Calculated properties

InGaZnO4 (P2/m), interstitial H next to interstitial O, Ga and Zn ordered in rows, charge +1, on the O site with 1 Ga at 1.94 Å and 3 In at 2.21 to 2.23 Å, atom: O with 1 H at 0.99 Å, 2 Ga at 2.00 to 2.02 Å, 1 Zn at 2.16 Å and 1 O at 2.57 Å, 1.0 Å from the defect; HSE06 ΔSCF on r2SCAN geometries (remark: such values missed their lab check); O 1s binding energy shift with respect to the corresponding site in the pristine bulk: 2.31 eV; O 1s core-level shift with respect to the site-averaged pristine bulk value: 2.58 eV